Calculated properties

At the GGA-PBEsol level, YSc2Ga3N6 (C2) shows a heat of formation of -1.02 eV/atom.